DFT results

| compound | case | functional | remark | result |
|---|---|---|---|---|
| organosilicate glass (SiCOH) with one methyl group to three Si (modelled as Si30C10O55H30) | one CO2 molecule, at one cell's lowest site, centred 3.04 Å from the nearest atom of the undisturbed glass, closest contact O to H 2.82 Å, at rest | r²SCAN+rVV10 | the glass is a bond-switching model | guest harm. vib. freq. (highest, glass fixed) 2410 1/cm; ω_harm of the guest (2nd highest mode, fixed host) 1350 1/cm; 3rd highest guest harmonic frequency in the frozen-host approximation 640 1/cm; rigid-host harmonic frequency ω of guest mode 4 (in descending order of frequency) 640 1/cm; rigid-host harmonic frequency ω of guest mode 5 (in descending order of frequency) 80 1/cm; rigid-host harmonic frequency ω of guest mode 6 (in descending order of frequency) 60 1/cm |
| low-density a-SiO₂ | one Ne atom, lowest-energy interstitial site of one cell, centre 3 Å from the nearest pristine host atom, shortest contact with the host Ne···O 3.01 Å, static configuration | r²SCAN+rVV10 | the glass is a bond-switching model | guest harm. vib. freq. (highest, glass fixed) 60 1/cm; ω_harm of the guest (2nd highest mode, fixed host) 50 1/cm; 3rd highest guest harmonic frequency in the frozen-host approximation 50 1/cm |
| borophosphosilicate glass with three B and two P to 14 Si (modelled as Si28B6P4O75) | one N2 molecule, at one cell's bottleneck, in a ring of 7 Si, 1 B, 3 P and 11 O atoms, centred 2.39 Å from the nearest atom of the undisturbed glass, closest contact N to O 2.58 Å, at the transition state | r²SCAN+rVV10 | the glass is a bond-switching model | guest harm. vib. freq. (highest, glass fixed) 2490 1/cm; ω_harm of the guest (2nd highest mode, fixed host) 270 1/cm; 3rd highest guest harmonic frequency in the frozen-host approximation 250 1/cm; rigid-host harmonic frequency ω of guest mode 4 (in descending order of frequency) 140 1/cm; rigid-host harmonic frequency ω of guest mode 5 (in descending order of frequency) 120 1/cm |
| amorphous Al2SiO5 | one H2O molecule, at one cell's bottleneck, in a ring of 4 Al, 2 Si and 6 O atoms, centred 1.54 Å from the nearest atom of the undisturbed glass, closest contact H to O 1.48 Å, at the transition state | r²SCAN+rVV10 | a learned potential made the glass; bonds of the glass change; for the intact gas, which may also react with the glass; a lower path may be missing | guest harm. vib. freq. (highest, glass fixed) 3710 1/cm; ω_harm of the guest (2nd highest mode, fixed host) 2970 1/cm; 3rd highest guest harmonic frequency in the frozen-host approximation 1660 1/cm; rigid-host harmonic frequency ω of guest mode 4 (in descending order of frequency) 940 1/cm; rigid-host harmonic frequency ω of guest mode 5 (in descending order of frequency) 830 1/cm; rigid-host harmonic frequency ω of guest mode 6 (in descending order of frequency) 590 1/cm |
| glassy Si₄O₅N₂ | one HF molecule, transition-state structure in a ring of 8 Si, 1 N and 7 O atoms at the bottleneck of a single cell, with a closest contact of 1.80 Å (H–O), centered 2.34 Å from the nearest atom in the unperturbed amorphous network | r²SCAN+rVV10 | a learned potential made the glass; for the intact gas, which may also react with the glass; one of the path's saddles is unconfirmed, so the barrier may be too low; the top is approximate, as no saddle converged | guest harm. vib. freq. (highest, glass fixed) 3750 1/cm; ω_harm of the guest (2nd highest mode, fixed host) 650 1/cm; 3rd highest guest harmonic frequency in the frozen-host approximation 460 1/cm; rigid-host harmonic frequency ω of guest mode 4 (in descending order of frequency) 250 1/cm; rigid-host harmonic frequency ω of guest mode 5 (in descending order of frequency) 100 1/cm |
| hydrogenated amorphous silicon carbonitride (SiCN:H) with 39% H (modelled as Si36N22C28H54) | one CH4 molecule, at one cell's lowest site, centred 2.17 Å from the nearest atom of the undisturbed glass, closest contact H to H 2.11 Å, at rest | r²SCAN+rVV10 | the glass is a bond-switching model | rigid-host harmonic frequency ω of guest mode 7 (in descending order of frequency) 1320 1/cm; rigid-host harmonic frequency ω of guest mode 8 (in descending order of frequency) 1310 1/cm; rigid-host harmonic frequency ω of guest mode 9 (in descending order of frequency) 1310 1/cm; rigid-host harmonic frequency ω of guest mode 10 (in descending order of frequency) 300 1/cm; rigid-host harmonic frequency ω of guest mode 11 (in descending order of frequency) 220 1/cm; rigid-host harmonic frequency ω of guest mode 12 (in descending order of frequency) 190 1/cm |
| glassy Si₃N₄ | one He atom, transition-state structure in the ring of 5 Si and 5 N forming one cell's limiting constriction, whose centre lies 1.91 Å from the nearest atom of the undistorted network, shortest contact 2.10 Å from guest He to host N | r²SCAN+rVV10 | a learned potential made the glass | guest harm. vib. freq. (highest, glass fixed) 840 1/cm; ω_harm of the guest (2nd highest mode, fixed host) 520 1/cm |
| amorphous hydrogenated carbon (a-C:H) containing 36 at.% hydrogen (C₉₆H₅₄ model) | one Xe atom, at one cell's bottleneck, in a ring of 15 C atoms, centred 0.39 Å from the nearest atom of the undisturbed glass, closest contact Xe to C 2.04 Å, at the transition state | r²SCAN+rVV10 | the glass is a bond-switching model; the gas is partly an ion, which semilocal DFT favours | guest harm. vib. freq. (highest, glass fixed) 260 1/cm; ω_harm of the guest (2nd highest mode, fixed host) 150 1/cm |
| organosilicate glass (SiCOH) with CH2 as a quarter of its bridges (modelled as Si32C16O48H32) | one Ne atom, at one cell's lowest site, centred 2.33 Å from the nearest atom of the undisturbed glass, closest contact Ne to H 2.45 Å, at rest | r²SCAN+rVV10 | the glass is a bond-switching model | guest harm. vib. freq. (highest, glass fixed) 110 1/cm; ω_harm of the guest (2nd highest mode, fixed host) 70 1/cm; 3rd highest guest harmonic frequency in the frozen-host approximation 50 1/cm |
| non-crystalline SiC hydrogenated to 42 at.% H (cell formula Si₄₀C₄₄H₆₀) | one Kr atom, guest at the saddle point, in the migration bottleneck of one glass model, centred 1.01 Å from the nearest atom before gas insertion, tightest contact Kr to H 2.29 Å | r²SCAN+rVV10 | the glass is a bond-switching model | guest harm. vib. freq. (highest, glass fixed) 190 1/cm; ω_harm of the guest (2nd highest mode, fixed host) 170 1/cm |
| glassy Si₂N₂O | one He atom, transition-state structure in a ring of 5 Si, 3 N and 2 O atoms at the bottleneck of a single cell, with a closest contact of 1.99 Å (He–O), centered 1.58 Å from the nearest atom in the unperturbed amorphous network | r²SCAN+rVV10 | a learned potential made the glass | guest harm. vib. freq. (highest, glass fixed) 860 1/cm; ω_harm of the guest (2nd highest mode, fixed host) 520 1/cm |
| glassy Sc₂O₃ | one H2O molecule, lowest-energy interstitial site of one cell, centre 1.58 Å from the nearest pristine host atom, shortest contact with the host H···O 1.40 Å, static configuration | r²SCAN+rVV10 | a learned potential made the glass; bonds of the glass change; for the intact gas, which may also react with the glass | guest harm. vib. freq. (highest, glass fixed) 2550 1/cm; ω_harm of the guest (2nd highest mode, fixed host) 2130 1/cm; 3rd highest guest harmonic frequency in the frozen-host approximation 1560 1/cm; rigid-host harmonic frequency ω of guest mode 4 (in descending order of frequency) 1130 1/cm; rigid-host harmonic frequency ω of guest mode 5 (in descending order of frequency) 1060 1/cm; rigid-host harmonic frequency ω of guest mode 6 (in descending order of frequency) 890 1/cm |
| glassy HfO₂ | one H2 molecule, lowest-energy interstitial site of one cell, centre 2.1 Å from the nearest pristine host atom, shortest contact with the host H···O 1.97 Å, static configuration | r²SCAN+rVV10 | a learned potential made the glass; for the intact gas, which may also react with the glass | guest harm. vib. freq. (highest, glass fixed) 4210 1/cm; ω_harm of the guest (2nd highest mode, fixed host) 960 1/cm; 3rd highest guest harmonic frequency in the frozen-host approximation 700 1/cm; rigid-host harmonic frequency ω of guest mode 4 (in descending order of frequency) 580 1/cm; rigid-host harmonic frequency ω of guest mode 5 (in descending order of frequency) 380 1/cm; rigid-host harmonic frequency ω of guest mode 6 (in descending order of frequency) 250 1/cm |
| non-crystalline SiBCN with 8 atom % H (represented by Si₂₈B₂₄N₅₄C₈H₁₀) | one NH3 molecule, lowest-energy interstitial site of one cell, centre 1.95 Å from the nearest pristine host atom, shortest contact with the host N···B 1.61 Å, static configuration | r²SCAN+rVV10 | the glass is a bond-switching model; for the intact gas, which may also react with the glass | guest harm. vib. freq. (highest, glass fixed) 3510 1/cm; ω_harm of the guest (2nd highest mode, fixed host) 3270 1/cm; 3rd highest guest harmonic frequency in the frozen-host approximation 3240 1/cm; rigid-host harmonic frequency ω of guest mode 4 (in descending order of frequency) 1660 1/cm; rigid-host harmonic frequency ω of guest mode 5 (in descending order of frequency) 1590 1/cm; rigid-host harmonic frequency ω of guest mode 6 (in descending order of frequency) 1380 1/cm |
| amorphous SiCN:H with a hydrogen content of 21 at.% (simulation cell Si₄₆N₃₂C₂₆H₂₈) | one CO2 molecule, lowest-energy interstitial site of one cell, centre 2.38 Å from the nearest pristine host atom, shortest contact with the host O···H 2.24 Å, static configuration | r²SCAN+rVV10 | the glass is a bond-switching model; for the intact gas, which may also react with the glass | guest harm. vib. freq. (highest, glass fixed) 2400 1/cm; ω_harm of the guest (2nd highest mode, fixed host) 1350 1/cm; 3rd highest guest harmonic frequency in the frozen-host approximation 620 1/cm; rigid-host harmonic frequency ω of guest mode 4 (in descending order of frequency) 620 1/cm; rigid-host harmonic frequency ω of guest mode 5 (in descending order of frequency) 150 1/cm; rigid-host harmonic frequency ω of guest mode 6 (in descending order of frequency) 130 1/cm |
| amorphous carbon-doped silicon oxide (SiCOH) with a methyl/Si molar ratio of unity (represented by Si₂₂C₂₂O₃₃H₆₆) | one CO2 molecule, lowest-energy interstitial site of one cell, centre 1.25 Å from the nearest pristine host atom, shortest contact with the host O···H 2.53 Å, static configuration | r²SCAN+rVV10 | the glass is a bond-switching model | rigid-host harmonic frequency ω of guest mode 7 (in descending order of frequency) 90 1/cm; rigid-host harmonic frequency ω of guest mode 8 (in descending order of frequency) 70 1/cm; rigid-host harmonic frequency ω of guest mode 9 (in descending order of frequency) 50 1/cm |
| a-SiN:H with 20 at.% H (Si₄₄N₆₂H₂₆ model) | one N2 molecule, lowest-energy interstitial site of one cell, centre 3.15 Å from the nearest pristine host atom, shortest contact with the host N···H 2.59 Å, static configuration | r²SCAN+rVV10 | the glass is a bond-switching model; for the intact gas, which may also react with the glass | guest harm. vib. freq. (highest, glass fixed) 2490 1/cm; ω_harm of the guest (2nd highest mode, fixed host) 120 1/cm; 3rd highest guest harmonic frequency in the frozen-host approximation 90 1/cm; rigid-host harmonic frequency ω of guest mode 4 (in descending order of frequency) 60 1/cm; rigid-host harmonic frequency ω of guest mode 5 (in descending order of frequency) 50 1/cm |
| glassy AlN | one Kr atom, lowest-energy interstitial site of one cell, centre 2.15 Å from the nearest pristine host atom, shortest contact with the host Kr···N 2.49 Å, static configuration | r²SCAN+rVV10 | a learned potential made the glass | guest harm. vib. freq. (highest, glass fixed) 260 1/cm; ω_harm of the guest (2nd highest mode, fixed host) 150 1/cm; 3rd highest guest harmonic frequency in the frozen-host approximation 130 1/cm |
| glassy Al₃O₃N | one He atom, at one cell's bottleneck, in a ring of 4 Al, 1 N and 3 O atoms, centred 1.7 Å from the nearest atom of the undisturbed glass, closest contact He to Al 1.87 Å, at the transition state | r²SCAN+rVV10 | a learned potential made the glass | guest harm. vib. freq. (highest, glass fixed) 890 1/cm; ω_harm of the guest (2nd highest mode, fixed host) 640 1/cm |
| FSG (SiOF) with 7 at.% F (modeled as Si₃₆F₈O₆₈) | one HF molecule, transition-state structure in the ring of 6 Si and 6 O forming one cell's limiting constriction, whose centre lies 2.26 Å from the nearest atom of the undistorted network, shortest contact 1.56 Å from guest H to host O | r²SCAN+rVV10 | the glass is a bond-switching model | guest harm. vib. freq. (highest, glass fixed) 3470 1/cm; ω_harm of the guest (2nd highest mode, fixed host) 820 1/cm; 3rd highest guest harmonic frequency in the frozen-host approximation 680 1/cm; rigid-host harmonic frequency ω of guest mode 4 (in descending order of frequency) 310 1/cm; rigid-host harmonic frequency ω of guest mode 5 (in descending order of frequency) 220 1/cm |
| a-BN with sp² hybridization | one Xe atom, lowest-energy interstitial site of one cell, centre 3.22 Å from the nearest pristine host atom, shortest contact with the host Xe···B 3.23 Å, static configuration | r²SCAN+rVV10 | the glass is a bond-switching model | guest harm. vib. freq. (highest, glass fixed) 80 1/cm; ω_harm of the guest (2nd highest mode, fixed host) 40 1/cm; 3rd highest guest harmonic frequency in the frozen-host approximation 40 1/cm |
| amorphous SiOₓ with x = 1.75 (modelled as Si40O70) | one H2O molecule, at one cell's lowest site, centred 2.82 Å from the nearest atom of the undisturbed glass, closest contact H to O 2.11 Å, at rest | r²SCAN+rVV10 | the glass is a bond-switching model | rigid-host harmonic frequency ω of guest mode 7 (in descending order of frequency) 160 1/cm; rigid-host harmonic frequency ω of guest mode 8 (in descending order of frequency) 130 1/cm; rigid-host harmonic frequency ω of guest mode 9 (in descending order of frequency) 80 1/cm |
| Si₃₂P₄O₇₄ supercell representing PSG with Si/P = 8 | one He atom, lowest-energy interstitial site of one cell, centre 2.95 Å from the nearest pristine host atom, shortest contact with the host He···O 2.96 Å, static configuration | r²SCAN+rVV10 | the glass is a bond-switching model | guest harm. vib. freq. (highest, glass fixed) 140 1/cm; ω_harm of the guest (2nd highest mode, fixed host) 100 1/cm |
| SiCO glass without hydrogen (carbon content 9 at.%, represented by Si₄₂C₁₀O₆₄) | one HF molecule, transition-state structure in a ring of 8 Si, 2 C and 6 O atoms at the bottleneck of a single cell, with a closest contact of 1.54 Å (H–O), centered 1.92 Å from the nearest atom in the unperturbed amorphous network | r²SCAN+rVV10 | the glass is a bond-switching model; for the intact gas, which may also react with the glass | guest harm. vib. freq. (highest, glass fixed) 3190 1/cm; ω_harm of the guest (2nd highest mode, fixed host) 860 1/cm; 3rd highest guest harmonic frequency in the frozen-host approximation 690 1/cm; rigid-host harmonic frequency ω of guest mode 4 (in descending order of frequency) 450 1/cm; rigid-host harmonic frequency ω of guest mode 5 (in descending order of frequency) 360 1/cm |